DFT results

Compound	Space group	Case	Functional	Remark	Surface energy σ [J/m2]
Hf3O	R-3c	(01-12) surface	r2SCAN	-	2.22
(112)-oriented Co5Pt2 surface	C2/m	-	r2SCAN	-	1.91
(30-32)-oriented Co3Be3SiB2 surface	P-62m	no spin	PBEsol	-	1.82
(012)-oriented MoTcB4 surface	Pmmn	-	r2SCAN	-	3.10
(011)-oriented TlAgZn2As2S6 surface	I222	-	r2SCAN	-	0.37
(001)-oriented Si13As9 surface	P2/m	-	r2SCAN	-	0.32
(0001)-oriented MgBeMn2Al4Mo3O16 surface	P3m1	-	r2SCAN	may be polar	1.35
Rb2Sn2O3	Pnma	(100) surface	r2SCAN	-	0.12
(100)-oriented sulvanite-type Cu3TaS4 surface	-	-	r2SCAN	may be polar	0.71
(100)-oriented Rb2HfO3 surface	Cmc2_1	-	r2SCAN	-	0.25
(103)-oriented LiSrB2 surface	I4/mmm	-	r²SCAN+rVV10	-	0.38
(100)-oriented VSi2 surface	Fddd	-	r2SCAN	-	2.11